gaseous Mo(cod)(CO)4⁻, doublet, anion of: tetracarbonyl(1,5-cyclooctadiene)molybdenum by ωB97X-D3(BJ) → shortest Mo–C bond length (central atom to ligand) 1.963 Å, longest Mo(center)–C(ligand) distance 2.354 Å, smallest angle between two Mo–C bonds at the same Mo atom 77 °, widest C–Mo–C angle 162 °, smallest C-Mo-cod angle 96 degrees, largest C-Mo-cod angle 135 degrees
gaseous MoCp2H⁺, triplet, cation of: bis(cyclopentadienyl)hydridomolybdenum by ωB97X-D3(BJ) → shortest Mo–C bond length (central atom to ligand) 2.303 Å, longest Mo(center)–C(ligand) distance 2.311 Å, distance between the central Mo atom and a coordinating H atom 1.674 Å, Cnt–Mo–Cnt angle (Cnt = cyclopentadienyl centroid) 156 °, Cp–Mo–H bond angle 102 °